First-principles data

At the DFT-r2SCAN level, the (10-10) surface of Rb2SnSi3O9 (P63/m) (another cut) (remark: may be polar) shows a surface energy per unit area of 1.9 J m-2.
At the DFT-r2SCAN level, a Ge3 Rh1 Ru1(112) slab (P$\bar{4}$c2, tetragonal) shows a surface energy per unit area of 0.9 J m-2.
According to DFT-r2SCAN, the (101) surface plane of iron monoaluminide (FeAl) (P4/mmm, tetragonal) has a surface energy per unit area of 1.6 J m-2.
According to DFT-r2SCAN, a Hf6 N1(302) slab (Pmma, orthorhombic) has a surface energy per unit area of 2.1 J m-2.
At the r²SCAN+U level, a La2 Na1 O6 Sb1(10$\bar{2}$) slab (P2$_1$/c, monoclinic) shows a surface energy per unit area of 1.1 J m-2.
At the DFT-r2SCAN level, a Cu2 K4 S1 Te2(10$\bar{1}$) slab (P$\bar{1}$, triclinic) shows a surface energy per unit area of 0.2 J m-2.
At the r²SCAN+rVV10 level, a Rh1 Sb1 Se1(100) slab (P2$_1$3, cubic) shows a surface energy per unit area of 1.2 J m-2.
According to r²SCAN+rVV10, the (110) surface of Th2InSb (Fm-3m) has a surface energy per unit area of 0.9 J m-2.
According to DFT-r2SCAN, a N3 Pa1 Sr2(102) slab (Fddd, orthorhombic) has a surface energy per unit area of 0.9 J m-2.
At the r²SCAN+rVV10 level, a La1 Lu1 Se3(301) slab (Pnma, orthorhombic) shows a surface energy per unit area of 0.8 J m-2.
According to r²SCAN+U+rVV10, a Cu1 Lu3 O6(1$\bar{1}$0) slab (P$\bar{1}$, triclinic) has a surface energy per unit area of 1.2 J m-2.
According to r²SCAN+rVV10, a tetragonal calcium titanate perovskite(112) slab has a surface energy per unit area of 1.4 J m-2.
According to DFT-r2SCAN, a Be1 Cd4 S5(210) slab (I$\bar{4}$, tetragonal) has a surface energy per unit area of 0.5 J m-2.
At the r²SCAN+rVV10 level, the (001) surface of Hg3As4O12I2 (P-1) shows a surface energy per unit area of 0.1 J m-2.
According to DFT-r2SCAN, a Cd1 P2 S2 Ta3(0001) slab (P6$_3$/mmc, hexagonal) has a surface energy per unit area of 0.2 J m-2.
According to DFT-r2SCAN, a B2 O7 Sn2(010) slab (C2/m, monoclinic) has a surface energy per unit area of 1.0 J m-2.
According to r²SCAN+rVV10, a monoclinic barium bismuthate(11$\bar{1}$) slab (C2/m, monoclinic) (remark: perhaps lowered by a distortion) has a surface energy per unit area of 0.7 J m-2.
According to DFT-r2SCAN, the (101) surface of TiW2MnFe5Al3 (I-4m2) (no spin) (remark: may be polar) has a surface energy per unit area of 3.5 J m-2.
At the DFT-r2SCAN level, an As2 Mg1 Ni4(301) slab (P4$_2$/mnm, tetragonal) (spin polarisation off) shows a surface energy per unit area of 1.2 J m-2.
According to r²SCAN+rVV10, the (110) surface of Lu5Se6S2 (P4332) has a surface energy per unit area of 0.7 J m-2.
According to DFT-r2SCAN, a ThCr2Si2-type BaPd$_2$As$_2$(103) slab has a surface energy per unit area of 0.5 J m-2.
At the DFT-r2SCAN level, a Pt1 Ta5 Zn2(100) slab (P$\bar{4}$m2, tetragonal) shows a surface energy per unit area of 2.2 J m-2.
According to DFT-r2SCAN, a Mg3 Ni2(310) slab (P4$_2$/mnm, tetragonal) (spin polarisation off) has a surface energy per unit area of 1.2 J m-2.
At the DFT-r2SCAN level, a manganese nickel nitride antiperovskite(310) slab shows a surface energy per unit area of 1.6 J m-2.